Calculated properties

formula	case	theory	remark	result
freestanding (011)-oriented ZrO₂ thin film 8 cation layers thick, cut from the ferroelectric orthorhombic Pca2_1 phase	c as the polar axis, uptake of 5 H₂O per surface in a 38 Å² cell	LDA on r²SCAN+rVV10 geometries	the same calculation in r2SCAN+rVV10 missed its lab check; includes the effect of the field from its faces' net charge; the bare film is only metastable	[E(slab + n H₂O) − E(bare slab) − n E(H₂O)]/n -1.471 eV
freestanding Hf₀.₅Zr₀.₅O₂ membrane with (110) faces and 8 cation layers, derived from the tetragonal P42/nmc polymorph	Miller indices referred to a 3.6 × 3.6 × 5.2 Å cell, alternating Hf and Zr planes, 2 O each replaced by 2 F per surface per 26 Å² cell	HSE06 on r²SCAN+rVV10 geometries	not checked against measurements; the bare film is only metastable; it may have no barrier to the lower form; only metastable	reaction energy relative to the bare film per O replaced by 2 F, consuming HF and releasing H₂O (negative if favorable) -2.489 eV; ΔIP vs. bare film (bulk VBM reference, mean of both surfaces) 0.31 eV
freestanding (001)-oriented HfO₂ thin film 3 cation layers thick, cut from the ferroelectric orthorhombic Pca2_1 phase	polar c axis, F⁻ adsorption on the positive face and F-for-O substitution on the negative face, 1 of each per 26 Å² surface cell	LDA on r²SCAN+rVV10 geometries	not checked against measurements; the bare film is only metastable	energy of reaction of HF with the clean slab to give surface charges and H₂O, per charge pair (negative if downhill) -4.313 eV